[r²SCAN+rVV10] ZrO2(-111) (monoclinic, hydroxylated, bridging OH at 4.5 nm⁻²), S atom (bonded to H and C, and to Zr of the surface; donating an H bond to O) of intact adsorbed BuSH, coverage 0.75 × 10¹⁴ cm⁻² (remark: at best metastable, as a reacted form is lower; a bond of the surface opens): r(S-H) = 1.40 Å, r(S-C) = 1.83 Å, adsorbate–substrate bond distance d(S–Zr) = 2.83 Å, H···O hydrogen-bond length (as donor) = 1.67 Å, vertical position with respect to the top non-H surface atom prior to adsorption = 1.5 Å